Computed values

wurtzite ZnO, Cu–N defect pair (CuZn–NO), charge 0, spin 1, about C1 symmetry, nucleus: Cu with 1 N at 1.82 Å and 3 O at 1.98 to 2.02 Å, part of the defect and with the most spin by DD-PBE0 on HSE06 geometries (remark: not checked against measurements) => C<sub>Q</sub>(⁶³Cu) -113 MHz